DFT results

Task: estimate the HISS result for the Si dangling bond with one back bond each to Ge, O and Si near the SiO2/Si0.5Ge0.5(001) interface (Si0.5Ge0.5 strained to Si) (0.7 Å into the Si0.5Ge0.5 from interface 2, total charge -1, reaction: Si-H → bare Si + H in a nearby bond) (remark: one path at one site in one model; more than one step, with one saddle converged; the same calculation in HSE06 missed its lab check).
Answer: energy of the transition state relative to the neutral passivated site alone and an electron at the conduction edge of Si0.5Ge0.5 3.26 eV